DFT results

- a shorted capacitor of polar (Pca21) Hf0.5Zr0.5O2 (111) between Pt(111) electrodes, 6 cation planes thick, ordered alloy, fcc Pt strained to fit the film, abrupt single-domain model, polarization counted from cubic fluorite, with Ta in place of all the outermost cations and 1/2 O added for each outermost cation at its top interface, at the top electrode: LDA on r2SCAN+rVV10 geometries (remark: the same calculation in r2SCAN+rVV10 missed its lab check; an electrode reconstructed; includes any change in the interface's bonding) change in the electron barrier on polarization switching (pointing away from the electrode minus toward it) -0.18 eV
- a shorted capacitor of polar (Pca21) Hf0.5Zr0.5O2 (111) between Ir(111) electrodes, 6 cation planes thick, ordered alloy, fcc Ir strained to fit the film, abrupt single-domain model, polarization counted from cubic fluorite, with 1/2 O removed for each outermost cation at its top interface, at the bottom electrode: PBEsol with a finer k-mesh on r2SCAN+rVV10 geometries (remark: the same calculation in r2SCAN+rVV10 missed its lab check; includes any change in the interface's bonding) change in the electron barrier on polarization switching (pointing away from the electrode minus toward it) -0.17 eV
- parallel-plate capacitor of wurtzite-type AlN(0001) with both Pt(111) plates grounded, 8 cation planes thick, fcc Pt strained to fit the film, abrupt single-domain model, with 1 N removed and 1 O added for each outermost cation at its top interface, at the top electrode: PBEsol on r2SCAN+rVV10 geometries (remark: the same calculation in r2SCAN+rVV10 missed its lab check; an electrode reconstructed; includes any change in the interface's bonding) change in the electron barrier on polarization switching (pointing away from the electrode minus toward it) 1.86 eV
- wurtzite-structured AlN(0001) thin film with ruthenium (0001) top and bottom electrodes shorted together, 8 cation planes thick, hcp Ru strained to fit the film, abrupt single-domain model, with 1 N added for each outermost cation at its top interface, at the bottom electrode: r2SCAN+rVV10 (remark: this method missed its lab check; includes any change in the interface's bonding) change in the electron barrier on polarization switching (pointing away from the electrode minus toward it) -0.08 eV, effective screening length -0.003 Å
- parallel-plate capacitor of wurtzite-type Al₀.₆₇Sc₀.₃₃N(0001) with both Mo(110) plates grounded, 8 cation planes thick, ordered alloy with zigzag chains of the rarer cation, bcc Mo strained to fit the film, single domain, with Y in place of all the outermost cations at its top interface, at the bottom electrode: TASK on r2SCAN+rVV10 geometries (remark: the same calculation in r2SCAN+rVV10 missed its lab check; an interface reacted; carriers spilled into the film in r2SCAN+rVV10, so barriers and fields reflect a pinned band edge, not the interface; includes any change in the interface's bonding) change in the electron barrier on polarization switching (pointing away from the electrode minus toward it) -0.57 eV
- shorted metal-ferroelectric-metal structure of Pca2_1 Hf₀.₅Zr₀.₅O₂(001) with N-terminated TiN(111) as top and bottom electrodes, 8 cation planes thick, ordered alloy, rock-salt TiN strained to fit the film, abrupt single-domain model, polarization counted from cubic fluorite, with 1/2 H added for each outermost cation at its top interface, at the bottom electrode: RPBE on r2SCAN+rVV10 geometries (remark: the same calculation in r2SCAN+rVV10 missed its lab check; an electrode reconstructed; includes any change in the interface's bonding) change in the electron barrier on polarization switching (pointing away from the electrode minus toward it) -1.61 eV
- a shorted capacitor of polar (Pca21) Hf0.5Zr0.5O2 (001) between W(110) electrodes, 8 cation planes thick, ordered alloy, bcc W strained to fit the film, abrupt single-domain model, polarization counted from cubic fluorite, with Ti in place of all the outermost cations at its top interface, at the top electrode: RPBE on r2SCAN+rVV10 geometries (remark: the same calculation in r2SCAN+rVV10 missed its lab check; includes any change in the interface's bonding) change in the electron barrier on polarization switching (pointing away from the electrode minus toward it) -0.33 eV
- a shorted capacitor of polar (Pca21) Hf0.5Zr0.5O2 (001) between Au(111) electrodes, 8 cation planes thick, ordered alloy, fcc Au strained to fit the film, abrupt single-domain model, polarization counted from cubic fluorite: LDA on r2SCAN+rVV10 geometries (remark: the same calculation in r2SCAN+rVV10 missed its lab check; an electrode reconstructed; includes any change in the interface's bonding) change in the electron barrier on polarization switching (pointing away from the electrode minus toward it) -0.08 eV